Task: estimate the MACE-MPA-0+D3(BJ) (machine-learned potential) result for ZnCd3O2S2 in C2.
Answer: bulk modulus 81 GPa

Q: What does PBEsol give for Zr4Ru in I4/m?
A: The energy of formation is -0.3 eV/atom.

Task: estimate the r²SCAN+D3(BJ) result for Sr2PdO4 in Cmmm (remark: doubtful).
Answer: mean electronic relative permittivity 4.559 and long-wavelength refractive index (mean over directions) 2.135

Q: What does PBEsol give for Si3C in P3m1 (at 10 GPa)?
A: The resistivity times mean free path, ρλ (in the basal plane) is 10.22 10⁻¹⁶ Ω m² and the resistivity times mean free path, ρλ (along c) is 15.29 10⁻¹⁶ Ω m².